First-principles data

[r2SCAN+SOC] YLa3Cs4S8 in R-3m, #166: r2SCAN-calculated gap including spin-orbit effects = 2.66 eV
[r2SCAN+SOC] Ba3AsOCl in P21/m, #11: r2SCAN-calculated gap including spin-orbit effects = 1.73 eV
[r2SCAN+SOC] C10H20N6NiO8S2 in P-1, #2: r2SCAN-calculated gap including spin-orbit effects = 1.84 eV
[r2SCAN+SOC] KNa2CuH4 in I-4: r2SCAN-calculated gap including spin-orbit effects = 1.84 eV
[r2SCAN+SOC] PaRb2F7 in C2/c, #15: r2SCAN-calculated gap including spin-orbit effects = 4.33 eV
[r2SCAN+SOC] SnCsICl2 in P21/m, #11: r2SCAN-calculated gap including spin-orbit effects = 2.50 eV
[r2SCAN+SOC] rock salt barium monotelluride in Fm-3m, #225: r2SCAN-calculated gap including spin-orbit effects = 1.70 eV
[r2SCAN+SOC] bismuth orthoniobate (BiNbO4) in Cmc21, #36: r2SCAN-calculated gap including spin-orbit effects = 2.61 eV [experimental value: BiNbO4 (phase not stated): band gap 2.6 eV]